Computed values

monoclinic SnAu2CdSeS3 [Cm] / HSE06 / calculated Eg 1.04 eV
monoclinic MnSr8Ba7O16 [C2/m] / r2SCAN / mass density 5.50 g cm⁻³ / energy relative to competing phases 83 meV/atom / cohesive energy 5.16 eV atom⁻¹
NiCoO3 [P-1] / r²SCAN+U / bulk modulus 207 GPa
orthorhombic BiSc2Te [Pbcm], (2 1 1) surface plane / PBEsol / surface energy γ 0.88 J m-2
rhombohedral AlCdSbS [R3m] / r2SCAN / V/N 27.3 Å3/atom
chalcopyrite BeSiSb2 / HSEsol / calculated Eg 0.85 eV
Ba2YGaTe5 [Cmc21] / r²SCAN+rVV10 / formation energy from the elements -1.55 eV atom⁻¹
tetragonal InNi2Er2 [P4/mbm] / r2SCAN / mass density 9.87 g cm⁻³ / energy relative to competing phases 29 meV/atom / electronic DOS g(EF) 0.56 per eV per atom